Computed values

formula; symmetry; functional; remark; electron effective mass m* [m0]
Mg2Si2PSb2As; C2; r²SCAN+rVV10; -; 0.24
LaScCu2O4; P-3m1; AM05; -; 1.04
MoCd3N4; Pmn21; PBEsol; -; 1.13
ZrAl4SiO10; Amm2; MN15-L; doubtful; 0.62
RhAgS2; R-3m; PBEsol; -; 0.28
Sn2BaF6; Immm; PBEsol; -; 0.80
Sr2SeF2; I4/mmm; MS-PBEl; doubtful; 0.61
Al3Sc2YN6; P-3m1; r²SCAN+rVV10; -; 0.36